GeHf3O8 (space group Pmmm, #47) by PBE+U => computed direct band gap 1.406 eV
W3MoIr2Cu2 intermetallic (space group Pm, #6), (010) plane strained biaxially by +3%, remaining dimensions unchanged by SevenNet-l3i5 (machine-learned potential) => strain energy 44.41 meV/atom, average in-plane normal stress (+ tensile, − compressive) 14.71 GPa
W3MoO12 (space group Pmm2) by WC (remark: doubtful: it includes the strain energy of another functional's geometry) => enthalpy of formation -2.1 eV per atom
ordered Ga0.8Al0.2N (space group R-3m, #166) by DFT-PBEsol => effective mass of electrons 0.26 m0